First-principles data

Crystal & Symmetry & System & Theory & Remark & Result \\
\hline
Ti2TaMo2 & R-3m, no. 166 & neutral tantalum antisite on the titanium site (Ta_Ti), 35-atom supercell, elemental reference states & HSE & doubtful: it includes the strain energy of another functional's geometry & formation energy -0.04 eV \\
Ge3SeTe2 & P3m1, no. 156 & sulfur at the selenium position (S_Se), 1-in-4 replacement & GGA-PBEsol & - & substitution energy 0.03 eV \\